Calculated properties

Compound	System	Theory	Remark	Result
otherwise clean GaAs(001)-β2(2×4)	reaction AsH2* + H* → AsH* + H2(g) (elimination from an adsorbed fragment; the group's H leaves with the other site's H) at a threefold atom at the trench's edge and the dimer atom that it bears (Ga-AsH2 and As-H), 2.55 nm² cell	r2SCAN+rVV10	not checked against measurements; the path's product lies well above the lowest	ΔE to the non-interacting products (reaction energy) 1.70 eV; ΔE(ads. products), pre-desorption reaction energy 1.67 eV; energy required to desorb the gaseous product 0.03 eV
Si(100)-(2×1):Cl with one Cl on each dimer atom	etch step (*O)2(*SiCl)SiCl + HCl(g) → (*O)2SiCl2 + *SiHCl (HCl breaking the Si-Si dimer bond; O inserted in two of its back bonds), 1.18 nm² cell	r2SCAN+rVV10	-	ΔZPE of activation from the adsorbed state -0.04 eV; change in zero-point energy from the separated reactants to the transition state -0.02 eV; zero-point energy correction to the pre-reaction adsorption energy 0.02 eV; change in zero-point energy from the separated reactants to the product 0.09 eV